Q: What does SevenNet-l3i5 (machine-learned potential) give for Mg4Te3SO16 (space group P-43m, cubic) (remark: doubtful: the cell and its end members may not have kept one structure)?
A: The energy of mixing from MgSO4 and MgTeO4 in the F-43m structure is 5.977 meV/atom.

Q: What does r2SCAN give for Mg4TeS3O16 (space group P-43m) (remark: doubtful: the cell and its end members may not have kept one structure)?
A: The energy of mixing from MgSO4 and MgTeO4 in the F-43m structure is 12.83 meV/atom.